Formula; Space group; Case; Method; Remark; Result
trigonal BiIrY; P31m, No. 157; -; r2SCAN-L; -; electronic density of states near the Fermi level (within about 0.4 eV) 0.488 states/eV per atom
C40 Si₂Ta; P6₄22, No. 181; -; vdW-DF-cx; -; electronic density of states near the Fermi level (within about 0.4 eV) 0.300 states/eV per atom
rhombohedral Mo₆Se₈Y; R-3, No. 148; P-on-Se substitution (PSe) (next to 3 Mo and 1 Y), site fraction 1/16; GFN1-xTB (tight binding); -; electronic density of states near the Fermi level (within about 0.4 eV) 0.841 states/eV per atom
rhombohedral MgPb₂S₅Sn₂; R3m, No. 160; P-on-S substitution (PS) (site 3 of 5), site fraction 1/15; GGA-PBEsol; -; electronic density of states near the Fermi level (within about 0.4 eV) 0.223 states/eV per atom
hexagonal N₂WZr; P-6m2, No. 187; H-on-N substitution (HN) (next to 2 W and 3 Zr), site fraction 1/16; r²SCAN; -; electronic density of states near the Fermi level (within about 0.4 eV) 0.337 states/eV per atom
paramontroseite O₂V; -; Mn-on-vanadium substitution (Mn(V)), x_Mn = 25%; GGA-PBEsol; -; "electronic density of states near the Fermi level (within about 0.4 eV) 0.544 states/eV per atom; spin polarisation of the electronic states near the Fermi level 32.07 %; total spin magnetic moment of the cell 5.836 μ_B; max. atomic spin moment m_s 2.572 μ_B"
trigonal CCuNb₂S₂; P3m1, No. 156; W-on-Nb substitution (WNb) (3-fold site), site fraction 1/8; r2SCAN+SOC; -; electronic density of states near the Fermi level (within about 0.4 eV) 0.266 states/eV per atom
tetragonal Ge₂MgRh₂Sr; P4mm, No. 99; -; r²SCAN; -; electronic density of states near the Fermi level (within about 0.4 eV) 0.377 states/eV per atom
FeB-type GeZr; -; Sb-on-Ge substitution (SbGe), site fraction 1/16; r²SCAN; -; electronic density of states near the Fermi level (within about 0.4 eV) 0.318 states/eV per atom
hexagonal Hf₄N₂SZn; P-6m2, No. 187; O-on-N substitution (ON), site fraction 1/8; vdW-DF3-opt1; -; electronic density of states near the Fermi level (within about 0.4 eV) 0.339 states/eV per atom
triclinic ordered W₂.₅Mo₂.₅Ge₃; P1, No. 1; neutral Ge vacancy defect (VGe) (next to 5 Mo and 5 W), simulation box of 32 atoms; HSE; -; electronic density of states near the Fermi level (within about 0.4 eV) 0.436 states/eV per atom
Lu2Ir2O7; Fd-3m; P substituting for O (next to 4 Lu), 1 in 28; GGA-PBEsol; -; electronic density of states near the Fermi level (within about 0.4 eV) 0.436 states/eV per atom
C14 Fe₂Hf; P6₃/mmc, No. 194; Ti-on-Hf substitution (TiHf), site fraction 1/12; r²SCAN; doubtful; "electronic density of states near the Fermi level (within about 0.4 eV) 0.526 states/eV per atom; spin polarisation of the electronic states near the Fermi level -3.94 %; total spin magnetic moment of the cell 41.56 μ_B; max. atomic spin moment m_s 2.324 μ_B"
1T-NbTe2; P-3m1; -; rSCAN; -; electronic density of states near the Fermi level (within about 0.4 eV) 0.560 states/eV per atom
ScNbRuRh; F-43m; neutral Nb-on-Rh antisite, 32-atom cell; LDA; -; electronic density of states near the Fermi level (within about 0.4 eV) 0.713 states/eV per atom
Ca2NiAgC; P4/mmm; neutral Ag vacancy, 30-atom cell; GGA-PBEsol; -; electronic density of states near the Fermi level (within about 0.4 eV) 0.411 states/eV per atom
trigonal C₄SiTaTi₂; P3m1, No. 156; -; TASK; -; electronic density of states near the Fermi level (within about 0.4 eV) 0.209 states/eV per atom
hexagonal PdSnY; P-62m, No. 189; -; mBEEF; -; electronic density of states near the Fermi level (within about 0.4 eV) 0.389 states/eV per atom
monoclinic Co₈MoNb₃; Cm, No. 8; -; HSE; -; electronic density of states near the Fermi level (within about 0.4 eV) 0.870 states/eV per atom
hexagonal AsFeTi; P-62m, No. 189; -; r²SCAN; -; electronic density of states near the Fermi level (within about 0.4 eV) 0.733 states/eV per atom
Hägg carbide χ-C₂Fe₅; -; -; r²SCAN; -; "electronic density of states near the Fermi level (within about 0.4 eV) 0.560 states/eV per atom; spin polarisation of the electronic states near the Fermi level -43.07 %; max. atomic spin moment m_s 2.546 μ_B"
rhombohedral Co₅Cu₂; R-3m, No. 166; Ag-on-Cu substitution (AgCu), x_Ag = 12.5%; GGA-PBEsol; -; "electronic density of states near the Fermi level (within about 0.4 eV) 0.921 states/eV per atom; spin polarisation of the electronic states near the Fermi level -59.99 %; total spin magnetic moment of the cell 31.91 μ_B; max. atomic spin moment m_s 1.654 μ_B"
monoclinic CoCu₅Ni₂; Pm, No. 6; neutral Ni antisite on the Co site (NiCo), simulation box of 32 atoms; r2SCAN+rVV10; -; "electronic density of states near the Fermi level (within about 0.4 eV) 0.664 states/eV per atom; spin polarisation of the electronic states near the Fermi level -49.34 %; total spin magnetic moment of the cell 10.05 μ_B; max. atomic spin moment m_s 2.052 μ_B"
fcc Ag; -; substitutional Pb impurity (PbAg), site fraction 1/27; r²SCAN; doubtful; electronic density of states near the Fermi level (within about 0.4 eV) 0.268 states/eV per atom
hexagonal Ga₄Mg₇; P-6m2, No. 187; -; r²SCAN; -; electronic density of states near the Fermi level (within about 0.4 eV) 0.279 states/eV per atom
orthorhombic BaIn₄Ir; Pmma, No. 51; -; r2SCAN+SOC; -; electronic density of states near the Fermi level (within about 0.4 eV) 0.331 states/eV per atom
trigonal Hf₂S; P-3m1, No. 164; Mo-on-Hf substitution (MoHf), site fraction 1/18; GGA-PBEsol; -; electronic density of states near the Fermi level (within about 0.4 eV) 0.418 states/eV per atom
hexagonal Si₃Ti₅; P6₃/mcm, No. 193; -; vdW-DF2; -; electronic density of states near the Fermi level (within about 0.4 eV) 0.737 states/eV per atom
orthorhombic NTi₄; Cmmm, No. 65; -; HSE; -; electronic density of states near the Fermi level (within about 0.4 eV) 0.415 states/eV per atom
2H-AgNiO₂; P6₃/mmc, No. 194; neutral Ni vacancy defect (VNi), simulation box of 32 atoms; r2SCAN+rVV10; doubtful: the cells may differ in a second way, such as a distortion that only some of them made, so their differences needn't come from the stated change; "electronic density of states near the Fermi level (within about 0.4 eV) 0.330 states/eV per atom; spin polarisation of the electronic states near the Fermi level 63.81 %; max. atomic spin moment m_s 1.145 μ_B"
monoclinic AuCaPd; C2/m, No. 12; -; SOGGA; -; electronic density of states near the Fermi level (within about 0.4 eV) 0.368 states/eV per atom
B2 RuTi; Pm-3m, No. 221; Sc-on-Ru substitution (ScRu), x_Sc = 25%; BEEF-vdW; -; electronic density of states near the Fermi level (within about 0.4 eV) 0.971 states/eV per atom